DFT-r2SCAN gives the (11$\bar{2}$0) rhombohedral Zr$_{2}$AlN surface [R$\bar{3}$m] (film thickness 8.0 Å) an average nearest-neighbor distance of 2.361 Å, a slab thickness between the outermost nuclei of 6.405 Å and a separation of the closest pair of atoms of 2.118 Å.
DFT-PBEsol gives a (11-20) film of iridium monoboride (thickness ≈ 14 Å, Rh substituted for the outermost Ir) an average nearest-neighbor distance of 2.149 Å, a height difference Δz between the highest and lowest atoms of 11.93 Å and a substituent–host nearest-neighbor distance in the film of 2.038 Å.
DFT-HSE06 predicts that the (11-20) surface of LuSF [R-3m] (3.9 Å film) has an average nearest-neighbor distance of 2.342 Å, a slab thickness between the outermost nuclei of 2.413 Å and a separation of the closest pair of atoms of 2.148 Å.
DFT-PBEsol predicts that a (110) film of PtNiAl$_{2}$ (thickness ≈ 8 Å, Ti substituted for the outermost Al) has an average nearest-neighbor distance of 2.532 Å, a height difference Δz between the highest and lowest atoms of 6.643 Å and a substituent–host nearest-neighbor distance in the film of 2.591 Å.